LAK on r2SCAN geometries predicts that an In atom (bonded to 6 O at 2.17 to 2.23 Å) in amorphous indium zinc oxide with an atomic In:Zn ratio of 5:1 (defect-free, quenched sample 3) (remark: such values missed their lab check, which had only other elements; a learned potential made the glass) has a QCC C_Q for In-115 of 88 MHz.
HSE06 on r2SCAN geometries gives an In atom (bonded to 6 O; 3.60 Å from the defect) at an O vacancy holding one H (charge -1; as H on metal; the missing O was bonded to 1 In and 2 Ga; nearest metals In at 1.7 Å, Ga at 1.9 Å, Ga at 2.4 Å, In at 3.2 Å and Ga at 3.4 Å) in amorphous In-Ga oxide (In:Ga = 2:1) (remark: such values missed their lab check, which had only other elements; a learned potential made the glass; it may ionize in a larger cell; metals trap two of the electrons, and in HSE06 such forms are almost never as stable as charge +1) a QCC C_Q for In-115 of 335 MHz.